formula; case; theory; remark; total spin population on the In atoms [electrons]; total spin population on the O atoms [electrons]; total spin population on the Se atoms [electrons]
bixbyite diindium trioxide; point defect Se_{O}, q = +1, S = 1/2, approximately C1 symmetry; PBEsol on HSE06 geometries; this charge is never the stable one; 0.06; 0.57; 0.37